Calculated properties

Compound  Symmetry  Method  Remark  Bulk elastic modulus [GPa]
cubic Mg6NiO8  No. 225  DFT-r2SCAN  -  155
trigonal Sc3Ag3TeSe5  No. 157  DFT-r2SCAN  -  66
tetragonal Y2Pt2Pd4B  No. 139  MACE-MPA-0 (machine-learned potential)  doubtful: the cell is unstable against strain in DFT  161
orthorhombic Ti3Cu4Si4  No. 71  PET-OMAD-S (machine-learned potential)  -  146
trigonal Mn9Si2Ge  No. 164  PET-OMat-S (machine-learned potential)  -  130
monoclinic MnPt5  No. 12  PET-OMat-S (machine-learned potential)  not the ground state  172
monoclinic ordered Hf0.25Zr0.25Ti0.5S2  No. 12  MACE-MPA-0+D3(BJ) (machine-learned potential)  -  44
monoclinic Mg2GeSi2O8  No. 12  rigid-ion Morse (force field)  -  137
rhombohedral V3Cr3Ge2  No. 155  DFT-PBEsol  -  229
rhombohedral SiSbSe3  No. 148  rVV10  -  31
monoclinic CaPb2SnTe4  No. 10  MACE-MPA-0 (machine-learned potential)  -  37
trigonal ordered TaW0.5Mo0.5C2  No. 156  MACE-MPA-0 (machine-learned potential)  -  369
La4YIn5  P4/mmm  DFT-PBEsol  -  56
Ti7C3N4  R-3m  PET-OMAD-S (machine-learned potential)  -  261
monoclinic YPd2Au8  No. 12  PET-OMAD-S (machine-learned potential)  -  155
tetragonal MgYAu2  No. 123  DFT-PBEsol  -  89
monoclinic Nb2TiSe6  No. 12  rVV10  -  42
orthorhombic YPtGa4  No. 63  DFT-PBEsol  -  102
Co5Cu2  Immm  DFT-PBEsol  -  216
hexagonal LuSeH  No. 187  DFT-PBEsol  -  95
tetragonal H8N2IBr  No. 99  r2SCAN+D3(BJ)  -  14
NiZnGa  P42/mmc  DFT-HSE06  -  112
cubic HfZrRuCo  No. 216  PET-OMat-S (machine-learned potential)  -  164
monoclinic Ca2La2Pd2CuAg  No. 8  DFT-HSE06  -  49
orthorhombic Pb3CdTe4  No. 65  DFT-r2SCAN  -  44
orthorhombic Zr2PdSi2  No. 71  SevenNet-0 (machine-learned potential)  -  157
tetragonal CaInAs  No. 129  PET-OMAD-S (machine-learned potential)  -  38
orthorhombic PdNi2  No. 71  DFT-PBEsol  -  213
Co4Pt5Ni4  I4/m  MACE-MPA-0 (machine-learned potential)  -  224
rhombohedral PtPdNi2  No. 166  DFT-PBEsol  -  233
tetragonal Fe4Co3Pd  No. 139  PET-OMat-S (machine-learned potential)  -  173
SnGe2SiSe4S4  P2  DFT-r2SCAN  -  21